Simulation summary

We ran PBEsol on Ti substituting for La in orthorhombic LaGaO3 (Pnma) (1 in 8) and found that its net spin moment of the cell is 1 μB and its largest spin moment on one atom is 0.790 μB. We ran LDA on the rhombohedral Pb2Sn2SeTe3 (10-10) surface (#166) (thickness t = 6.4 Å) and found that its electron affinity is 4.54 eV. We ran r2SCAN+rVV10 on the (100) surface of La2FeAlO6 (I4/m) (10.8 Å film) (remark: not the ground state) and found that its computed band gap is 1.32 eV. We ran r2SCAN on the hexagonal Sc2Se (10-10) surface (#194) (thickness t = 9.2 Å) and found that its surface energy is 1.16 J/m².